When titanium replacing hafnium neighboring zirconium replacing hafnium (TiHf–ZrHf) in HfO₂ (Pca2₁) (charge -2, spin 1, about C1 symmetry, nucleus: Hf with 7 O at 2.06 to 2.22 Å, 3.45 Å from the atom with the most spin) is calculated with DD-PBE0 on HSE06 geometries (remark: the electron may be partly the host's own), the spin density integrated over the atom's Voronoi cell is 0.008 electrons.